Cd-substituted wurtzite ZnO (8.33% cation-site substitution), (0001) growth plane, -2% biaxial strain, disorder represented by a single quasi-random Zn₄₄Cd₄O₄₈ supercell | PBEsol (remark: the same calculation in r2SCAN+rVV10 missed its lab check; the gap is narrow, which makes responses unsure) | high-frequency dielectric constant perpendicular to the c axis: 5.71 | ε_zz^∞ (z ∥ c): 5.80
wurtzite Al0.75Sc0.25N with Ca on 4.17% of the cation sites and Hf on 4.17% of the cation sites, stress-free, one quasi-random Al32Sc12Hf2Ca2N48 cell, lowest unconstrained path found for polarization reversal in 48 formula units | HSE06 on r2SCAN+rVV10 geometries (remark: not checked against measurements) | polarization reversal barrier: 62.8 meV per formula unit
gaseous CoCp(CNMe), name: (cyclopentadienyl)(methyl isocyanide)cobalt | binary-encounter-Bethe (BEB) theory on G0W0 levels//ωB97X-D3(BJ) (remark: not checked against measurements) | electron collisional ionisation rate coefficient in a Maxwellian plasma with kT_e = 2 eV: 1.6e-15 m³/s | electron collisional ionisation rate coefficient in a Maxwellian plasma with kT_e = 3 eV: 8.4e-15 m³/s | electron collisional ionisation rate coefficient in a Maxwellian plasma with kT_e = 5 eV: 4e-14 m³/s | electron collisional ionisation rate coefficient in a Maxwellian plasma with kT_e = 10 eV: 1.8e-13 m³/s
Ru(0001)-(2×2) with 0.25 ML of O in hcp sites, C atom (bonded to 3 H and C; one of 12 alike) of intact adsorbed Hf(OtBu)4, adsorbed at a surface density of 0.57 × 10¹⁴ per cm² | r2SCAN ΔSCF on r2SCAN+rVV10 geometries (remark: not checked against measurements; a bond of the surface opens) | core-level C 1s binding-energy shift (relative to C bonded to 3 H and C in gaseous Hf(OtBu)4, after adding the adsorbate-free surface's work function): -0.18 eV | initial-state part of the C 1s shift (relative to C bonded to 3 H and C in gaseous Hf(OtBu)4, after adding the adsorbate-free surface's work function): 1.00 eV | final-state (screening) part of the C 1s shift (relative to C bonded to 3 H and C in gaseous Hf(OtBu)4, after adding the adsorbate-free surface's work function): -1.18 eV
fcc Cu bicrystal with substitutional Au at its Σ5 (210)[001] symmetric tilt boundary, one Au per 0.14 nm² of grain boundary, 0 K tensile test along the boundary normal without Poisson contraction, 30-site bicrystal, smallest width 3.6 Å, boundary separation 12 Å, strain referenced to the pristine bicrystal length, tensile positive | PBEsol | stress along the loading direction at 0% strain: -5.0 GPa | stress along the loading direction at 3% strain: 1.5 GPa | stress along the loading direction at 6% strain: 6.8 GPa | stress along the loading direction at 9% strain: 11.1 GPa | stress along the loading direction at 12% strain: 14.5 GPa | stress along the loading direction at 15% strain: 17.3 GPa
monoclinic ZrO2 (P21/c), La on Zr's site, net spin 2 μB at charge +1 and 1 μB at charge 0 | HSE06 (remark: the same atoms are lower as another defect; from an extrapolated curve; such barriers missed their lab check, and real ones can be far lower) | electron capture barrier E_b (classical, CCD, initial charge state q = +1): 1.85 eV | Marcus barrier for electron capture in charge state +1: 2.41 eV
interfacial Mg in the Ir(111)/bcc-Ta(110) coincidence-lattice supercell, A = 0.77 nm² per solute, coincidence lattice of 6:5 surface meshes, azimuthal rotation 19.5°, Ta strained by 0.8% and -1.3% | r2SCAN (remark: this method missed its lab check; an idealized interface, with no sites tried inside the Ta; the conductor would break within itself first) | change in ideal work of separation per segregant atom, Rice-Wang thermodynamic model, segregant on the Ta fracture surface (negative if embrittling): 0.51 eV | ΔW_sep per unit area, solute staying with the Ta slab on separation: 0.11 J/m²
thermal ALD of CuAl2 on Al-terminated θ-CuAl2(001) from Cu(hfac)(cod), then Al(CH3CH(CH2)CH3)3, doses: 10 Pa for 2 s then 100 Pa for 10 s, with 5 s purges, cod: 1,5-cyclooctadiene, hfac: hexafluoroacetylacetonate | a mean-field microkinetic model on RPBE//rev-vdW-DF2 (worse than guessing on published processes) (remark: this model missed its lab check; the precursor already loosens a ligand as it lands; the model has no sink for the precursor's carbon, so any that stays limits growth; saturation is unsure, as dense layers rebuild the surface; no growth of CuAl2, with solid C favoured; that may be false, as this functional puts deposition too far uphill) | net growth per cycle (GPC) of Al at 100 °C: 0.00 atoms/nm² | net growth per cycle (GPC) of Cu at 100 °C: 0.00 atoms/nm² | net growth per cycle (GPC) of Al at 200 °C: 0.00 atoms/nm² | net growth per cycle (GPC) of Cu at 200 °C: 0.00 atoms/nm² | net growth per cycle (GPC) of Al at 300 °C: 0.00 atoms/nm² | net growth per cycle (GPC) of Cu at 300 °C: 0.00 atoms/nm²
interstitial O near the interface of Al2O3 on cation-terminated In0.5Ga0.5As(001), 0.7 Å into the In0.5Ga0.5As from interface 2, the lower cation-terminated (001) face of In0.5Ga0.5As against Al2O3, bonded to 1 As + 1 In at charge +2, bonded to 1 Al + 1 Ga + 1 In at charge -2 | TASK (remark: one site in one model; one charge is only metastable; includes a wider rearrangement of the stack; the defect moves or rebonds away from this site; not converged with the cell's size; a charge may be bound only by the small cell; its depth differs with its charge; the same calculation in HSE06 missed its lab check) | ε(-1/-2) − E_VBM, In₀.₅Ga₀.₅As: -0.09 eV
non-crystalline In-Zn oxide of metal composition In:Zn = 1:5, O atom (bonded to 2 In and 3 Zn; 3.82 Å from the defect) at an O vacancy with one H 2.7 Å away (charge -1; as H on metal; the missing O was bonded to 4 Zn; the metals nearest to the vacant site are Zn at 1.6 Å, Zn at 1.7 Å, Zn at 1.7 Å, Zn at 2.8 Å and Zn at 3.1 Å) | r2SCAN (remark: such values missed their lab check; a learned potential made the glass; metals trap two of the electrons, and in HSE06 such forms are almost never as stable as charge +1) | ¹⁷O NMR quadrupolar coupling parameter C_Q: -1.26 MHz | EFG asymmetry parameter η: 0.25
bixbyite indium sesquioxide, Ga_In-V_In complex, In sites: CN = 6 to O, d_avg = 2.19 Å, and CN = 6 to O, d_avg = 2.19 Å, M = 1 μB (q = 0), 0 μB (q = -1) | DD-r2SCAN (remark: such barriers missed their lab check, and real ones can be far lower) | electron capture barrier E_b (classical, CCD, initial charge state q = 0): 0.08 eV | Marcus barrier for electron capture in charge state 0: 0.07 eV
reaction Al(C2H5)3* → Al(C2H5)2* + C2H5* on Al/Sc-terminated Al3Sc(111) precovered with 2.5 (MeCp) per nm², lateral cell area: 2.03 nm² | harmonic transition-state theory on optB88-vdW//rev-vdW-DF2 (remark: the same calculation in rev-vdW-DF2 missed its lab check on clean surfaces' barriers; the surface itself rearranges; the layer rearranges into a higher form than its reference, and a lower one may exist; may include a further rebuilding of the surface; may be too fast, as any rise to the separated fragments isn't counted) | log10 k_f(200 °C) in s⁻¹: -2.2 | log10 k_f(300 °C) in s⁻¹: 0.0 | log10 k_f(400 °C) in s⁻¹: 1.6